DFT results

crystal, symmetry, case, theory, remark, result
Pt5Pd, P4/mmm, -, SG4, -, average DOS within approximately ±0.4 eV of the Fermi level 1.615 states/eV per atom
tetragonal W3S2 (tungsten sulfide), I4/mmm, -, optB88-vdW, -, average DOS within approximately ±0.4 eV of the Fermi level 0.732 states/eV per atom
cubic intermetallic Fe7Rh, Im-3m, "Co dopant on a Rh site (Co_Rh), on 1 of 4 sublattice sites", DFT (r2SCAN), -, average DOS within approximately ±0.4 eV of the Fermi level 0.644 states/eV per atom; spin polarisation near the Fermi level -57.21 %; net spin magnetization integrated over the cell 80.61 μ_B; largest local spin magnetic moment μ_spin 2.925 μ_B
rhombohedral Hf3Zr5N8 (hafnium zirconium nitride), R-3m, "Cl dopant on a N site (Cl_N) (next to 3 Hf and 3 Zr), on 1 of 16 sublattice sites", r²SCAN+SOC, -, average DOS within approximately ±0.4 eV of the Fermi level 0.298 states/eV per atom
orthorhombic TaWS4 (tantalum tungsten sulfide), Pmmn, "vanadium dopant on a Ta site, on 1 of 4 sublattice sites", rVV10, -, average DOS within approximately ±0.4 eV of the Fermi level 0.486 states/eV per atom
L12 TaCo3, Pm-3m, "Cr dopant on a Ta site (Cr_Ta), on 1 of 8 sublattice sites", DFT (PBEsol), -, average DOS within approximately ±0.4 eV of the Fermi level 1.048 states/eV per atom
A15 Nb3Al, Pm-3n, -, SCAN, -, average DOS within approximately ±0.4 eV of the Fermi level 1.235 states/eV per atom
hexagonal intermetallic Ru2Co3Cu5, P-6m2, -, hybrid DFT (HSE06), -, average DOS within approximately ±0.4 eV of the Fermi level 0.419 states/eV per atom; spin polarisation near the Fermi level -34.39 %; largest local spin magnetic moment μ_spin 2.211 μ_B
hexagonal Ti2AlN (titanium aluminum nitride), P63/mmc, "Si dopant on an Al site (Si_Al), 25% Si doping", hybrid DFT (HSE06), -, average DOS within approximately ±0.4 eV of the Fermi level 0.327 states/eV per atom
orthorhombic intermetallic Mn2FeCo, Pmm2, "Re dopant on a Mn site (Re_Mn) (next to 2 Co, 4 Fe and 6 Mn), on 1 of 16 sublattice sites", DFT (r2SCAN), -, average DOS within approximately ±0.4 eV of the Fermi level 1.144 states/eV per atom
rhombohedral bismuth, R-3m, "substitutional Sn impurity (Sn_Bi), on 1 of 32 sublattice sites", DFT (LDA), doubtful, average DOS within approximately ±0.4 eV of the Fermi level 0.288 states/eV per atom
cubic yttrium hexaboride, Pm-3m, "Au dopant on an Y site (Au_Y), on 1 of 4 sublattice sites", PBEsol+SOC, -, average DOS within approximately ±0.4 eV of the Fermi level 0.130 states/eV per atom
trigonal intermetallic LuPtSn, P31m, "neutral antisite Pt on the Sn sublattice (Pt_Sn), 27-atom host supercell", hybrid DFT (HSE06), -, average DOS within approximately ±0.4 eV of the Fermi level 0.372 states/eV per atom
rhombohedral Y3GaN (yttrium gallium nitride), R-3m, "Si dopant on a Ga site (Si_Ga), on 1 of 7 sublattice sites", hybrid DFT (HSE06), -, average DOS within approximately ±0.4 eV of the Fermi level 0.351 states/eV per atom
rhombohedral Hf2Zr2WC5 (hafnium zirconium tungsten carbide), R3m, "Na dopant on a Hf site (Na_Hf) (site 2 of 2), on 1 of 6 sublattice sites", optB88-vdW, -, average DOS within approximately ±0.4 eV of the Fermi level 0.346 states/eV per atom
VRuIr6, P4/mmm, -, r²SCAN+SOC, -, average DOS within approximately ±0.4 eV of the Fermi level 0.887 states/eV per atom
orthorhombic intermetallic Zr4Ag3AuZn8, Imm2, -, r²SCAN+rVV10+SOC, -, average DOS within approximately ±0.4 eV of the Fermi level 0.465 states/eV per atom
Ca3PdZn8, C2/m, "Cd substituting for Ca (16-fold site), 1 in 9", r²SCAN+SOC, -, average DOS within approximately ±0.4 eV of the Fermi level 0.365 states/eV per atom
cubic intermetallic LiMn3Pt4Sn4, P-43m, -, DFT (LDA), -, average DOS within approximately ±0.4 eV of the Fermi level 0.643 states/eV per atom; spin polarisation near the Fermi level -23.33 %; largest local spin magnetic moment μ_spin 3.559 μ_B
monoclinic Ag2Au6Ga2Sb (silver gold gallium antimonide), Cm, -, DFT (PBEsol), -, average DOS within approximately ±0.4 eV of the Fermi level 0.308 states/eV per atom
trigonal In3As2Sb, P-3m1, "neutral interstitial Cu atom (Cu_i), 24-atom host supercell", DFT (PBEsol), -, average DOS within approximately ±0.4 eV of the Fermi level 0.444 states/eV per atom
tetragonal intermetallic Zr2Rh2Ag, P4/mbm, -, SG4, -, average DOS within approximately ±0.4 eV of the Fermi level 0.699 states/eV per atom
Ti2AlC MAX phase, P63/mmc, "Pt dopant on a Ti site (Pt_Ti), 6.25% Pt doping", DFT (PBEsol), -, average DOS within approximately ±0.4 eV of the Fermi level 0.456 states/eV per atom
orthorhombic intermetallic Fe4Co5Al3, Imm2, -, DFT (LDA), -, average DOS within approximately ±0.4 eV of the Fermi level 0.645 states/eV per atom; spin polarisation near the Fermi level -14.24 %; largest local spin magnetic moment μ_spin 2.533 μ_B